{"compound": "Cu replacing Ga, plus added H, near the interface of an amorphous SiO2 layer on amorphous InGaZnO4", "system": "depth in a-InGaZnO4 = 2.8 Å, relative to interface 1", "method": "r2SCAN", "remark": "one site in one model; the glass itself may hold the carrier; involves a charge at which the stack's own anions bond to each other; not checked against measurements", "transition level above valence band of amorphous InGaZnO4 (+2/0) [eV]": 0.10}
{"compound": "C on O's site with added H near the interface of amorphous Al2O3 on amorphous InGaZnO4", "system": "0.1 Å into the amorphous InGaZnO4 from interface 2", "method": "r2SCAN", "remark": "one site in one model; one charge is only metastable; the glass itself may hold the carrier; the passivant doesn't stay bonded at the defect; includes a wider rearrangement of the stack; an unsure charge correction; the same calculation in HSE06 missed its lab check", "transition level above valence band of amorphous InGaZnO4 (+7/+5) [eV]": 1.75}
{"compound": "Zn_Hf near the a-HfO2/a-InGaZnO4 interface", "system": "1.3 Å from interface 2 in a-HfO2, coordinated by 6 O", "method": "r2SCAN", "remark": "one site in one model; the glass itself may hold the carrier; includes a wider rearrangement of the stack; involves a charge at which the stack's own anions bond to each other; the same calculation in HSE06 missed its lab check", "transition level above valence band of amorphous InGaZnO4 (+2/0) [eV]": 0.70, "transition level above valence band of amorphous InGaZnO4 (0/-2) [eV]": 1.17}